DFT results

BaCu4O4 in P4/nbm, No. 125, La substituting for Ba, 1 in 4 by r2SCAN meta-GGA → near-Fermi-level density of states (DOS, window half-width ≈ 0.4 eV) 0.525 states/eV per atom, spin polarization near E_F -30.26 %, total magnetization of the cell 6.968 μB, largest local spin magnetic moment μ_spin 0.356 μB